Within r2SCAN, YZrFe₄ (No. 216) is found to have a site moments (Y) of -0.49 μB, a site moments (Zr) of -0.98 μB and a site moments (Fe) of 2.56 μB.
Mg3TiPt4 (P4/mmm) was studied in r2SCAN, where its site moments (Ti) equals 0.54 μB.
Within r²SCAN+U, CaMg₂VF₈ (No. 65) is found to have a site moments (V) of 2.28 μB.
MnScSn₂Te₅ (No. 36) was studied in r²SCAN+rVV10, where its site moments (Mn) equals 4.13 μB and its site moments (Sc) equals 0.04 μB.
K₃Ag₂NiCl₈ (No. 164) was studied in r²SCAN+U+rVV10, where its site moments (Ag) equals -0.12 μB and its site moments (Ni) equals 1.48 μB.
Within r²SCAN+U, Mg₂CoNpO₆ (No. 146) is found to have a site moments (Co) of 2.58 μB and a site moments (Np) of 1.12 μB.
Within r²SCAN+rVV10, VS2 (R-3m) is found to have a site moments (V) of 1.04 μB.
Na₂PaNpO₆ (No. 14) was studied in r2SCAN, where its site moments (Np) equals 1.79 μB.
Within r2SCAN, Ba₂Mg₃Ag₂ (No. 12) is found to have a site moments (Ba) of 0.03 μB.
Within r2SCAN, Ti₂MnNiRh₂Al₂ (No. 115) is found to have a site moments (Ti) of 0.05 μB, a site moments (Mn) of -0.16 μB and a site moments (Ni) of 0.23 μB.
Within r2SCAN, Cs₃Na₂HgF₉ (No. 164) is found to have a site moments (Hg) of 0.50 μB.
Within r2SCAN, GaTi₃VSe₈ (No. 160) is found to have a site moments (Ti) of -0.07 μB and a site moments (V) of 2.03 μB.